{"compound": "TaNa2CsSe4", "space_group": "No. 121", "method": "HSE06", "formation energy per atom [eV atom⁻¹]": -1.18}
{"compound": "orthorhombic LaTiO3", "space_group": "Pnma", "system": "Se substituting for O (4-fold site), 1 in 24", "method": "PBEsol", "density of electronic states g(E) within roughly 0.4 eV on either side of the Fermi level [states/eV per atom]": 0.464}
{"compound": "Al12Mo", "space_group": "No. 204", "system": "neutral Al self-interstitial, 52-atom cell", "method": "AM05", "remark": "doubtful", "density of electronic states g(E) within roughly 0.4 eV on either side of the Fermi level [states/eV per atom]": 0.324}
{"compound": "bcc Fe (110)", "system": "7.9 Å film", "method": "LDA", "density of electronic states g(E) within roughly 0.2 eV on either side of the Fermi level [states/eV per atom]": 1.263, "spin polarization near the Fermi level [%]": 21.82, "largest local spin magnetic moment μ_spin [μB]": 2.190, "MAE per atom (> 0 for easy axis) [meV atom⁻¹]": 0.117, "magnetocrystalline anisotropy energy per unit film area (positive for an easy axis) [mJ/m²]": 1.402, "orbital moment m_orb of the most strongly magnetic element [μB]": 0.044}
{"compound": "Zn3STe2", "space_group": "No. 21", "system": "Al-for-Zn substitution (next to 4 Te), 1 in 12", "method": "BEEF-vdW", "remark": "doubtful", "total spin moment m_s of the cell [μB]": 0.137, "largest local spin magnetic moment μ_spin [μB]": 0.013}
{"compound": "CuInS2", "space_group": "R3m", "system": "(11-20) surface, 7.8 Å film", "method": "N12-SX", "ionization potential [eV]": 5.29, "experimental value": "CuInS2 (I-42d): ionisation energy = 5.05 eV"}
{"compound": "Zn2Cu4Y (100)", "space_group": "No. 139", "system": "6.4 Å film", "method": "HISS", "remark": "doubtful: it includes the strain energy of another functional's geometry", "surface energy σ [J/m2]": 1.39}
{"compound": "MgC2", "space_group": "P42/mnm", "system": "Te substituting for Mg, 25% Te", "method": "HSE06", "calculated largest spacing between adjacent energy levels near the Fermi level [eV]": 0.654, "calculated electronic gap between occupied and empty levels [eV]": 0.654}
{"compound": "RhSr6Sb2 (10-10)", "space_group": "No. 189", "system": "22.5 Å film", "method": "r2SCAN+SOC", "calculated VBM–CBM gap [eV]": 0.00}
{"compound": "VMnSe3", "space_group": "No. 6", "system": "neutral Mn-site vacancy, 30-atom cell, from the pure elements", "method": "r2SCAN+rVV10", "remark": "doubtful: the cells may be in different spin or electronic states, so their differences needn't come from the stated change", "energy of formation [eV]": 2.04}
{"compound": "Sc5Te4", "space_group": "No. 87", "method": "LDA", "density of electronic states g(E) within roughly 0.4 eV on either side of the Fermi level [states/eV per atom]": 1.100}
{"compound": "GaPt12Y3", "space_group": "No. 123", "system": "neutral Pt self-interstitial, 32-atom cell", "method": "r2SCAN", "density of electronic states g(E) within roughly 0.4 eV on either side of the Fermi level [states/eV per atom]": 0.543}
{"compound": "Ga2IrRuSr (100)", "space_group": "No. 119", "system": "12.7 Å film", "method": "PBEsol", "electron work function [eV]": 3.99}
{"compound": "alpha-Sn", "space_group": "Fd-3m", "system": "Lu substituting for Sn, 3.12% Lu", "method": "r2SCAN", "density of electronic states g(E) within roughly 0.4 eV on either side of the Fermi level [states/eV per atom]": 0.203}
{"compound": "CrSr2BaF8 (110)", "space_group": "No. 2", "system": "3.5 Å film", "method": "r2SCAN", "ionization potential [eV]": 5.11}
{"compound": "InNiRh2B", "space_group": "No. 10", "system": "Se-for-B substitution, 1 in 6", "method": "optB88-vdW", "remark": "doubtful: it includes the strain energy of another functional's geometry", "ΔE_sub [eV]": 2.62}
{"compound": "NbTi2 (001)", "space_group": "No. 139", "system": "13.1 Å film", "method": "mTASK", "electron work function [eV]": 2.51}
{"compound": "Sr5CaZn4Ga2", "space_group": "P3m1", "method": "PBEsol", "volume [Å^3/atom]": 27.3}
{"compound": "ordered InP0.625As0.375", "space_group": "No. 8", "system": "Ga-for-In substitution (site 4 of 6), 12.5% Ga", "method": "N12-SX", "calculated largest spacing between adjacent energy levels near the Fermi level [eV]": 1.210, "calculated electronic gap between occupied and empty levels [eV]": 1.210}
{"compound": "Hf2CN (101)", "space_group": "No. 141", "system": "8.1 Å film", "method": "rev-vdW-DF2", "electron work function [eV]": 2.68}
{"compound": "ReSTe", "space_group": "F-43m", "system": "Ge substituting for Re, 1 in 16", "method": "PBEsol", "remark": "doubtful", "ΔE_sub [eV]": 1.71}
{"compound": "SnIn2ZnP4", "space_group": "No. 121", "system": "Ti-for-In substitution, 1 in 8", "method": "LDA", "total spin moment m_s of the cell [μB]": 1, "largest local spin magnetic moment μ_spin [μB]": 0.735}
{"compound": "Hf6Si2P (10-10)", "space_group": "No. 189", "system": "6.2 Å film", "method": "PBEsol", "electron work function [eV]": 4.04}
{"compound": "CoCuSn4", "space_group": "P4/mmm", "method": "HSE06", "density of electronic states g(E) within roughly 0.4 eV on either side of the Fermi level [states/eV per atom]": 0.352}
{"compound": "Zn3RhIr2Y3", "space_group": "No. 189", "system": "Pd-for-Ir substitution, 25% Pd", "method": "optPBE-vdW", "density of electronic states g(E) within roughly 0.4 eV on either side of the Fermi level [states/eV per atom]": 0.543}
{"compound": "TiTaAl", "space_group": "P63/mmc", "method": "PBEsol+DMFT", "largest persistent d-electron local moment in the paramagnet [μB]": 0.043, "maximum short-time (τ = 0) d-shell moment [μB]": 1.633, "quasiparticle mass enhancement": 1.075}
{"compound": "Ga6Ti", "space_group": "No. 194", "system": "Mg-for-Ti substitution, 1 in 6", "method": "r2SCAN", "remark": "doubtful", "ΔE_sub [eV]": 1.93}
{"compound": "ordered HgS0.75Se0.25", "space_group": "No. 6", "method": "r2SCAN", "calculated VBM–CBM gap [eV]": 0.00}
{"compound": "AlFe2", "space_group": "No. 139", "method": "PBEsol", "remark": "doubtful: it relaxed to a cell whose proportions differ from the given one's by over 8%", "volume [Å^3/atom]": 11.6}
{"compound": "ordered Ba2Si0.5Ge0.5 (11-20)", "space_group": "No. 166", "system": "13.9 Å film", "method": "r2SCAN", "⟨d_NN⟩ [Å]": 3.377, "slab thickness d between the centres of the outermost atoms [Å]": 11.26, "minimum atomic pair distance r_min [Å]": 3.307}
{"compound": "Al3FeY3Si2", "space_group": "No. 189", "system": "Ga-for-Si substitution, 1 in 6", "method": "MACE-MPA-0 (machine-learned potential)", "ΔE_sub [eV]": 0.53}
{"compound": "Nb2Ta8Zr", "system": "(001) surface slab, about 7 Å thick (on the ordered crystal's own axes)", "method": "HSE06", "calculated VBM–CBM gap [eV]": 0.00}